Simulation summary

Compound	Symmetry	Case	Theory	⁶⁹Ga quadrupole coupling constant [MHz]	Spin-up minus spin-down electron count in the atom's Voronoi cell [electrons]
wurtzite GaN	P63mc	Be on Ga's site next to Zn on Ga's site, charge -1, spin 1/2, about C1 symmetry, nucleus: Ga with 4 N at 1.93 to 1.96 Å, 1.96 Å from the atom with the most spin	DD-PBE0 on HSE06 geometries	6.02	-0.003